DFT results

Calculations on a rearranged form of amorphous Ta2O5 with OH, after replacing 0.8 OH per nm² by Br (1.27 nm² cell) with r²SCAN+rVV10 (remark: one patch of a glass that a learned potential made; the starting surface has a lower form) yield a surface-modification-induced change in vacuum level relative to the electrostatic potential at the slab center of 0.24 eV.